DFT results

1. Hf2MoAu (P4/mmm): PET-MAD-S 1.6 (machine-learned potential) shear modulus (Hill average) 56.15 GPa, Young's modulus (Hill average) 148.5 GPa, elastic constant C11 211.3 GPa, elastic constant C12 125.3 GPa, elastic constant C13 93.07 GPa, elastic constant C33 208.7 GPa
2. Ge2BiNbO6 (R3): DD-RSH-CAM calculated band gap 3.08 eV
3. LiSb3O4Cl2 (Amm2), biaxially strained by +1% in the (100) plane: r2SCAN+rVV10 volume 16.5 Å³ per atom
4. In7P2As2Sb3 (R3m), +1.2% uniaxial strain along [0001]: HSE06 hybrid DFT volume 30.6 Å³ per atom
5. Ti3Pt2Au (P4/mmm): DFT (PBEsol) density of states within about 0.2 eV of the Fermi level 1.207 states/eV per atom
6. RbLiBr2 (Immm), pressurized to 4.5 GPa: r2SCAN meta-GGA lowest optical phonon at the zone centre (negative if imaginary) 52.39 cm⁻¹, mean electronic relative permittivity 2.857, long-wavelength refractive index (mean over directions) 1.690
7. Sn8GeSi (I-4): DFT (PBEsol) longitudinal speed of sound in a polycrystal 3.860 km/s, transverse speed of sound in a polycrystal 2.181 km/s, elastic Debye temperature 227.8 K
8. Y2ZrN3 (P-3m1), pressurized to 16 GPa: PET-OMAD-S (machine-learned potential) lowest optical phonon at the zone centre (negative if imaginary) 162.4 cm⁻¹
9. Sn3Ge2S10 (P-3m1): DFT-LDA volume 20.6 Å³ per atom
10. Si5CGe4 (I-4m2), pressurized to 3 GPa: r2SCAN meta-GGA density of states within about 0.2 eV of the Fermi level 0.031 states/eV per atom
11. NaSbF6 (R-3), on the lattice of NaBiF6: PBE0@PBE calculated band gap 8.50 eV
12. NbCo2Cu (Fm-3m), -1.5% biaxial strain in the (001) plane: SCAN volume 12.0 Å³ per atom
13. YAlSi2 (P-3m1): DFT (PBEsol) formation energy -0.50 eV per atom
14. B2 NiMn: WC net magnetic moment 2.19 μB per atom
15. Ce2Co2Si3Ge3 (C2): DFT (PBEsol) volume 16.5 Å³ per atom
16. HgCdSe2 (P3m1), on the lattice of HgZnSe2: DFT (PBEsol) (remark: without LO-TO splitting) highest zone-center phonon frequency 222 cm⁻¹
17. BaLaNO (R3m): mBJ mean electron effective mass 0.72 electron masses
18. MgSn2Se2Te (P3m1): DFT (PBEsol) formation energy -0.59 eV per atom
19. VCr2 (I4/mmm): DFT (PBEsol) formation energy -0.09 eV per atom
20. RbReCl6 (R-3): MS-B86bl (remark: doubtful: it includes the strain energy of another functional's geometry) formation energy -0.83 eV per atom
21. BaSr2Zn (P4mm): r2SCAN meta-GGA formation energy -0.09 eV per atom
22. Nb2Cr3Co (R-3m): r2SCAN-L calculated band gap 0.00 eV
23. ZrSn5N8 (R-3m): PET-MAD-S 1.6+D3(BJ) (machine-learned potential) volume 13.1 Å³ per atom
24. Cd3PbSTe3 (P3m1), same cell size and shape as Cd3HgSTe3: HISS+SOC calculated smallest direct gap 1.541 eV